Pd [Fm-3m], (001) surface, 7.9 Å film | SevenNet-0 (machine-learned potential) | surface energy 1.3 J/m2; vs measured: Pd (fcc, Fm-3m): mean surface energy = 2.1 J/m²
ZnGaPS [R3m], (11-20) facet, 3.8 Å film | GGA-PBE (remark: doubtful: it includes the strain energy of another functional's geometry) | surface energy 0.4 J/m2
In5GaAs6 [Cm], (010) surface, 13.0 Å film | GGA-PBE | surface energy 0.5 J/m2
β-SbO2 [C2/c], (100) surface, 8.7 Å film | GGA-PBEsol | surface energy 1.2 J/m2
layered LiCoO2, (11-20) facet, 4.2 Å film | optB86b-vdW (remark: doubtful: it includes the strain energy of another functional's geometry) | surface energy 2.5 J/m2
ordered Zr0.5Ti0.5Si [Pmn21], (010) facet, 13.5 Å film | GGA-PBE | surface energy 2.4 J/m2
chalcopyrite CuGaSe2 [I-42d], (110) surface, 5.9 Å film | GGA-PBEsol | surface energy 0.4 J/m2
GeSiO4 [C2221], (110) surface, 5.1 Å film | PBE+D3 (remark: doubtful: it includes the strain energy of another functional's geometry) | surface energy 0.6 J/m2
Ag [Fm-3m], (110) surface, 11.7 Å film | LDA (remark: doubtful: it includes the strain energy of another functional's geometry) | surface energy 1.3 J/m2; vs measured: Ag (Fm-3m): mean surface energy = 1.1 J/m²
Ce2ZrO6 [P-3m1], (10-10) surface, 13.0 Å film | GGA-PBEsol | surface energy 1.4 J/m2
ordered Cd0.5Hg0.5S0.5Te0.5 [R3m], (11-20) facet, 8.7 Å film | GGA-PBE (remark: doubtful: it includes the strain energy of another functional's geometry) | surface energy 0.1 J/m2
CaPd2Si2 [I4/mmm], (100) facet, 4.2 Å film | GGA-PBEsol | surface energy 1.3 J/m2
Mg2ZnO3 [Immm], (001) facet, 4.5 Å film | GGA-PBE | surface energy 2.2 J/m2
hcp Y [P63/mmc], (10-11) surface, 10.9 Å film | WC (remark: doubtful: it includes the strain energy of another functional's geometry) | surface energy 1.1 J/m2
zinc-blende AlAs, (110) facet, 8.0 Å film | PBE+D3(BJ) (remark: doubtful: it includes the strain energy of another functional's geometry) | surface energy 1.0 J/m2
Cd2HgS2Te [P3m1], (11-20) facet, 4.3 Å film | r²SCAN | surface energy 0.2 J/m2